Simulation summary

At the r²SCAN level, Zn<sub>2</sub>SnSiBiAs<sub>3</sub> (space group P1, triclinic) shows an average electron effective mass of 0.04 m0.
At the PBEsol level, CsMgAgSe2 (space group Cmme) (remark: doubtful) shows an average electron effective mass of 0.39 m0.
At the GLLB-SC level, MgPbP<sub>2</sub> (space group I-42d, tetragonal) shows an average electron effective mass of 0.12 m0.
At the MGGAC level, CaMgSe<sub>2</sub> (space group R-3m, rhombohedral) shows an average electron effective mass of 0.44 m0.
According to PBEsol, Cs2La2ZnCdS6 (space group Amm2) has an average electron effective mass of 0.36 m0.
According to r²SCAN, Al<sub>6</sub>NP<sub>5</sub> (space group Pmm2, orthorhombic) has an average electron effective mass of 0.28 m0.
According to HSE06, Mg3SSe2 (space group P3m1) has an average electron effective mass of 0.23 m0.
At the r²SCAN level, KLiZnTe<sub>2</sub> (space group I-4m2, tetragonal) shows an average electron effective mass of 0.20 m0.
According to r²SCAN+D4+SOC, Cu<sub>3</sub>PSSe<sub>3</sub> (space group Cm, monoclinic) has an average electron effective mass of 0.37 m0.
According to r²SCAN, Ba<sub>2</sub>AuP (space group Fm-3m, cubic) has an average electron effective mass of 0.17 m0.
At the vdW-DF2 level, YCuOTe (space group P4/nmm) (remark: doubtful) shows an average electron effective mass of 4.53 m0.
According to HSEsol, Mg<sub>2</sub>Ta<sub>2</sub>O<sub>7</sub> (space group C2/m, monoclinic) has an average electron effective mass of 1.75 m0.
At the vdW-DF2 level, SrMgO<sub>4</sub> (space group C2, monoclinic) shows an average electron effective mass of 1.35 m0.
At the PBEsol+D3 level, Mg<sub>3</sub>In<sub>2</sub>Se<sub>6</sub> (space group R3, rhombohedral) shows an average electron effective mass of 0.14 m0.
At the PBEsol level, Bi<sub>2</sub>InTe<sub>4</sub>Cl (space group C2/m, monoclinic) shows an average electron effective mass of 0.21 m0.
According to PBEsol, Rb2AuCuTe2 (space group C2/m) has an average electron effective mass of 0.29 m0.
At the PBEsol level, K<sub>2</sub>TaBiO<sub>6</sub> (space group Fm-3m, cubic) shows an average electron effective mass of 0.27 m0.
At the r²SCAN+D4 level, CsSrBiBr6 (space group P312) shows an average electron effective mass of 1.13 m0.
At the HLE17 level, Li2MgTiSe4 (space group I-4) shows an average electron effective mass of 2.68 m0.
According to LDA, Rb<sub>2</sub>PdCl<sub>3</sub>Br (space group Amm2, orthorhombic) (remark: doubtful) has an average electron effective mass of 0.92 m0.
At the LDA level, Al4P3As (space group I-42m) shows an average electron effective mass of 0.30 m0.
According to HSE06, BeMg<sub>2</sub>Zn<sub>2</sub>Te<sub>5</sub> (space group R3m, rhombohedral) has an average electron effective mass of 0.16 m0.
At the SOGGA level, RaPtBr<sub>6</sub> (space group R-3m, rhombohedral) (remark: doubtful) shows an average electron effective mass of 0.33 m0.
According to HLE16, SrAcGaO<sub>4</sub> (space group I4mm, tetragonal) has an average electron effective mass of 0.44 m0.